Simulation summary

LDA run on tetragonal As2 Fe1 U1 in P4/nmm, #129 finished: DOS near E_F (about ±0.2 eV) = 1.520 states/eV per atom, largest local spin magnetic moment μ_spin = 0.000 Bohr magnetons
HSE12s run on cubic B1 Ir6 Sc2 in Fm-3m, #225, (111) facet, d_slab = 9.2 Å finished: E_vac − E_F = 5.2 eV
PBEsol run on Cs2TcBr4I2 in I4/mmm, (100) surface, 15.5 Å film finished: DOS near E_F (about ±0.2 eV) = 1.366 states/eV per atom
r2SCAN run on monoclinic C6 Nb2 Ta3 V1 in C2/m, #12 finished: DOS near E_F (about ±0.4 eV) = 0.388 states/eV per atom
r2SCAN run on orthorhombic Cs1 H2 I1 in Pmmn, #59 finished: strong-absorption onset (α = 10 μm⁻¹) = 5.175 eV, reflectance at 589 nm = 7.244 %, real refractive index (589 nm) = 1.736, 589 nm extinction coefficient = 0.000, real refractive index (193 nm) = 1.824, 193 nm extinction coefficient = 0.842
HSE06 run on orthorhombic Ag1 Cu5 in Amm2, #38, (010) facet, d_slab = 7.9 Å finished: calculated band gap = 0.0 eV
r2SCAN run on Ca2PdCu4Ge3 in P-4m2 finished: unit-cell edge length a = 4.110 Å, unit cell dimension c = 10.16 Å
HSE06 run on chalcopyrite AgInS2, substitutional oxygen on the sulfur site, 1 out of 16 finished: unit-cell edge length a = 5.885 Å, unit cell dimension c = 11.20 Å, mean distance between the dopant and its 4 nearest neighbours = 2.313 Å, volumetric strain based on volume per atom = -2.326 %
r2SCAN run on monoclinic F1 K2 N2 in C2/m, #12, (010) facet, d_slab = 5.7 Å finished: average nearest-neighbor distance = 2.021 Å, separation of the film's two opposite outermost atomic planes = 4.072 Å, smallest interatomic separation = 1.148 Å
vdW-DF2 run on tetragonal Ba2 Pd4 Sn3 Sr1 in P-4m2, #115, neutral barium vacancy, 30-site supercell finished: DOS near E_F (about ±0.4 eV) = 0.570 states/eV per atom
r2SCAN run on rhombohedral Al2 As7 Ga1 In4 in R3m, #160, neutral fluorine interstitial, 42-site supercell finished: maximum atomic displacement in the host lattice = 0.859 Å
PBEsol run on orthorhombic Fe6 In2 Pb1 Sn3 in Imm2, #44 (remark: not the ground state) finished: mean atomic volume = 17 Å³ per atom
r2SCAN+rVV10 run on monoclinic Bi1 Fe1 O6 Pb2 in C2/m, #12 (remark: not the ground state) finished: calculated band gap = 0.0 eV
rVV10 run on monoclinic Bi1 Sb3 Se4 Te2 in Cm, #8 finished: mean atomic volume = 31 Å³ per atom
r2SCAN run on La5CoAu2 in Pbam finished: heat of formation = -0.5 eV/atom
PET-OMat-S (machine-learned potential) run on hexagonal Mg3 Y1 Zn3 in P63/m, #176, neutral yttrium vacancy, relative to the pure elements, supercell of 28 atoms finished: ΔE_f = 1.9 eV